r2SCANh run on Rb4La4Ta7ReO28 (No. 8) finished: volume per atom = 15 Å^3/atom
r²SCAN run on Y7Ir6 (No. 139) finished: net magnetization = 0.0 Bohr magnetons per atom
r2SCAN+rVV10 run on CsMgSb (No. 129) finished: ρ = 4.33 g/cm^3, formation energy with respect to competing phases = -102 meV atom⁻¹, cohesive energy E_c = 2.55 eV/atom
r²SCAN run on Lu3RuC (No. 123) finished: ρ = 11.17 g/cm^3, formation energy with respect to competing phases = 47 meV atom⁻¹, cohesive energy E_c = 5.78 eV/atom, total density of states (TDOS) at E_F = 0.43 per eV per atom
r²SCAN run on Ca8Gd15AuO32 (No. 12) finished: volume per atom = 16 Å^3/atom
r²SCAN run on MnTi3O6 (No. 148) finished: ρ = 4.64 g/cm^3, formation energy with respect to competing phases = 24 meV atom⁻¹, cohesive energy E_c = 6.41 eV/atom, total density of states (TDOS) at E_F = 0.32 per eV per atom
r2SCAN+rVV10 run on CsSm2AsS2 (No. 164) (remark: 4f moments left out) finished: net magnetization = 0.0 Bohr magnetons per atom
r2SCAN+rVV10 run on ZnInGeAs3 (No. 8) finished: enthalpy of formation = -0.2 eV/atom
r²SCAN run on HfTiSb (I4/mmm), (001) surface finished: surface energy per unit area = 1.4 J m-2
HSE run on SrCa2CdO4 (No. 139) finished: enthalpy of formation = -2.4 eV/atom
r²SCAN run on La2AlRhO6 (R-3) finished: G-modulus = 77 GPa, modulus of elasticity in tension = 204 GPa
r2SCAN+rVV10 run on KNaIr4Zn2Ge4 (Pmma) finished: ρ = 9.26 g/cm^3, formation energy with respect to competing phases = 35 meV atom⁻¹, cohesive energy E_c = 4.64 eV/atom, total density of states (TDOS) at E_F = 0.31 per eV per atom